DFT results

According to DFT (r2SCAN), hexagonal Nd3CoGaS7 [#173] has a hole effective mass in the ab plane of 16 m₀ and a hole effective mass along [001] of 2.9 m₀.
According to DFT (r2SCAN), monoclinic YMgAg6 [#12] has a lightness (L*) of 84, a colour parameter a* of 0.00, a b* (CIELAB color) of 1 and a CIELAB chroma C* of 1.
According to DFT (r2SCAN), monoclinic Y4CoIr [#15] has a per-atom electron population of the occupied Y(4d) states of 2.1, a barycentre of the filled part of the Y 4d band referenced to the Fermi energy of -1.88 eV, a per-atom electron population of the occupied Co(3d) states of 7.9, a barycentre of the filled part of the Co 3d band referenced to the Fermi energy of -1.80 eV, a per-atom electron population of the occupied Ir(5d) states of 8.1 and a barycentre of the filled part of the Ir 5d band referenced to the Fermi energy of -2.77 eV.
According to DFT (r2SCAN), orthorhombic RbCdZrF7 [#63] has an E above hull of 2 meV atom⁻¹, an E_coh per atom of 4.80 eV per atom and a mass density of 4.35 g/cm^3.
At the r²SCAN+rVV10 level, monoclinic ordered Y3AsTe1.5Se0.5 [#12] shows a shear elastic modulus of 45.5 GPa, a Young modulus of 113 GPa, a lateral contraction ratio ν of 0.25, a mass density of 5.97 g/cm^3, a modulus of hydrostatic compression of 74.5 GPa and a universal elastic anisotropy (AU) of 1.2.
At the DFT (r2SCAN) level, tetragonal Mn2CoNi9 [#123] shows a compression modulus of 190 GPa.
According to DFT (r2SCAN), tetragonal ErZnSn2 [#129] has a real part of the dielectric function at 633 nm of 4.9 and an imaginary part of the dielectric function at 633 nm of 25.
At the DFT (r2SCAN) level, orthorhombic Sr3ZnAl4 [#59] shows a product of resistivity and electron mean free path along the least favourable axis of 119 ×10⁻¹⁶ Ω m².